Computed values

Crystal	Space group	Theory	Result
hexagonal Zr3N	P6322	DFT-LDA	formation energy -1.3 eV/atom
orthorhombic W2CoPt	Pmm2	DFT-LDA	density of states within about 0.2 eV of the Fermi level 0.593 states/eV per atom; mean Fermi velocity 4.456 10⁵ m/s